Computed values

compound & space group & system & method & remark & result \\
\hline
AuRhO$_2$ & R$\bar{3}$m & - & HSE & - & theoretical least direct gap 2.52 eV \\
Mo2PdCu & Pmma & - & r²SCAN & - & density 10.36 g/cm³; energy above competing phases 54 meV/atom; cohesive energy 4.82 eV/atom; states at Fermi level 0.49 per eV per atom \\
K$_2$HfO$_3$ & Pnma & - & r²SCAN & - & volume 18 Å³/atom \\
CaNb$_6$Ga & Pm$\bar{3}$ & - & r²SCAN & - & volume 19 Å³/atom \\
HfNbCu2 & Pccm & no spin & r²SCAN & - & formation energy -0.1 eV/atom \\
Ti$_3$Ta$_3$Mn$_6$Ge$_5$Si & P$\bar{6}$2m & - & r²SCAN & - & volume 15 Å³/atom \\
Cs$_4$SnGe$_8$ & Pmn2$_1$ & - & r²SCAN & - & formation energy -0.2 eV/atom \\
LaMoO$_3$ & Pnma & - & r2SCAN+U & - & largest altermagnetic splitting 0.16 eV; mean altermagnetic splitting 0.020 eV; lead of the best altermagnetic order over the best other 11.0 meV per magnetic atom \\
ScAuSi & F$\bar{4}$3m & - & r2SCANh & - & theoretical band gap 0.8 eV \\
FePd$_6$AlB & P4/nmm & - & a learned potential, on a structure that the potential relaxed and DFT didn't & - & volume by a learned potential, on a structure that it relaxed and DFT didn't 13.74 Å³ per atom; formation energy by a learned potential, on a structure that it relaxed and DFT didn't -0.401 eV per atom; energy above rivals by a learned potential, on a structure that it relaxed and DFT didn't 54 meV per atom \\
Sr$_2$In$_3$N$_2$ & P2$_1$/m & - & r²SCAN & - & density 6.17 g/cm³; energy above competing phases 55 meV/atom; cohesive energy 3.43 eV/atom; states at Fermi level 0.15 per eV per atom \\
Ti3SiO6 & P-1 & - & r2SCAN+U & - & theoretical least direct gap 1.19 eV \\
YCo$_3$Ag$_3$ & Cmcm & - & r²SCAN & - & formation energy -0.1 eV/atom \\
NiB$_8$ & Pm & - & r²SCAN & - & density 3.43 g/cm³; energy above competing phases 118 meV/atom; cohesive energy 5.96 eV/atom; states at Fermi level 0.16 per eV per atom \\
NiTa2N4 & P2/c & no spin & r²SCAN & - & density 9.69 g/cm³; cohesive energy 6.55 eV/atom \\
tetragonal YMn₂B₂ & I4/mmm, #139 & - & r²SCAN & - & formation energy -0.4 eV/atom \\
TiSiOF$_6$ & P2$_1$/c & - & r2SCAN+rVV10 & - & formation energy -3.5 eV/atom \\
SrPrInSnO6 & Pc & - & HSE & 4f levels left out & theoretical least direct gap 4.14 eV; theoretical band gap with spin-orbit coupling 4.13 eV \\
PrZn$_3$ & Pnma & - & r²SCAN & - & bulk modulus 66 GPa \\
BaFe$_2$GeSe$_6$ & P3$_2$ & - & r²SCAN & - & volume 26 Å³/atom \\
CrTiO$_4$ & I$\bar{4}$ & - & r2SCAN+U & - & bulk modulus 217 GPa \\
LiSbF$_6$ & R$\bar{3}$ & - & HSE & - & theoretical band gap 7.8 eV \\
Ba$_4$Mn$_2$ScSbO$_{10}$F & I4$_1$md & (103) surface plane & r²SCAN & may be polar & surface energy 1.0 J/m2 \\
AlPO4 & P2 & - & DD-RSH-CAM & - & theoretical excess of the least direct gap over the band gap by DD-RSH-CAM 0.03 eV \\
Ta$_9$Ir$_2$Cu & P$\bar{3}$c1 & (10$\bar{1}$2) surface plane & r²SCAN & - & work function 4.0 eV \\
InAlNbTe$_5$ & P$\bar{1}$ & - & r2SCAN+rVV10 & - & volume 32 Å³/atom \\
Sc$_5$Pt$_2$Sb & I4/mcm & nonmagnetic calculation & r²SCAN & - & formation energy -1.0 eV/atom \\
Ru$_2$WO$_7$ & P$\bar{1}$ & - & r2SCAN+rVV10 & - & density 7.61 g/cm³; energy above competing phases 61 meV/atom; cohesive energy 5.79 eV/atom; states at Fermi level 0.18 per eV per atom \\
Gd2Si2O7 & P21/c & - & HSE & - & theoretical band gap 6.4 eV \\
ScRuMoO$_6$ & P$\bar{4}$2$_1$m & - & r²SCAN & - & formation energy -2.3 eV/atom \\
Zn$_2$Nb$_2$Se$_5$ & P1 & - & r2SCAN+rVV10 & - & density 6.02 g/cm³; energy above competing phases 71 meV/atom; cohesive energy 4.26 eV/atom; states at Fermi level 0.16 per eV per atom \\
Ba$_2$SnMo$_2$N$_4$ & Cmcm & - & r²SCAN & - & density 5.21 g/cm³; energy above competing phases 156 meV/atom; cohesive energy 4.86 eV/atom; states at Fermi level 0.37 per eV per atom \\